Computed values

Within rev-vdW-DF2, Sc3Rh4Cu (space group R-3m) is found to have a density of states within about 0.2 eV of the Fermi level of 0.406 states/eV per atom.